{"formula": "P diffusion along the Σ3 (112)[1-10] symmetric tilt grain boundary in fcc Rh", "xc": "DFT (r2SCAN)", "remark": "this method missed its lab check", "migration barrier of the pair of substitutional P and a vacancy on Rh sites (along [1-10]) [eV]": 0.59, "migration barrier of the pair of substitutional P and a vacancy on Rh sites (along [11-1]) [eV]": 0.92, "migration barrier of the P interstitial or interstitialcy (along [1-10]) [eV]": 1.18, "migration barrier of the P interstitial or interstitialcy (along [11-1]) [eV]": 3.00}